DFT results

formula; symmetry; system; functional; result; experimental value
TiO2; Pca21, #29; pressure: 8 GPa; PW91; calculated direct band gap 2.360 eV; TiO2 (anatase, I41/amd) at ambient pressure: smallest direct gap = 3.5 eV
GeSb2Te4; -; isolated sheet; HSEsol; calculated band gap E_g 0.63 eV; -
ZrAg; R-3m, #166; -; TPSS; "electronic DOS in a window of about ±0.2 eV centered on the Fermi energy 1.063 states/eV per atom; ⟨v_F⟩ 3.960 10⁵ m/s"; -
Ga2AsBr; P-6m2, #187; -; rev-vdW-DF2; average volume per atom 31.4 Å³/atom; -